tetragonal Th4CaGe5 (I4/m, tetragonal) was studied in DFT-r2SCAN, where its bulk modulus equals 76 GPa.
Within DFT-r2SCAN, orthorhombic NiTaSb2 (Pnma, orthorhombic) is found to have a bulk modulus of 133 GPa.
Within DFT-r2SCAN, orthorhombic Al3Co (Pnma, orthorhombic) is found to have a bulk modulus of 128 GPa.
Sc2HfZr6N9 (P-31m) was studied in DFT-r2SCAN, where its bulk modulus equals 254 GPa.
monoclinic Cu10Li12Te11 (C2, monoclinic) was studied in r²SCAN+rVV10, where its bulk modulus equals 56 GPa.
Within DFT-r2SCAN, tetragonal Ag2BaSiTe4 (I-42m, tetragonal) is found to have a bulk modulus of 35 GPa.
Within r²SCAN+U+rVV10, monoclinic copper metasilicate (CuSiO3) (C2/m, monoclinic) is found to have a bulk modulus of 37 GPa.
Within DFT-r2SCAN, monoclinic CoFe3B8 (Pm, monoclinic) is found to have a bulk modulus of 314 GPa.